First-principles data

formula  symmetry  method  total DOS at the Fermi energy calculated with SOC [per eV per atom]
Ag6Au5In  Immm  r2SCAN meta-GGA  0.27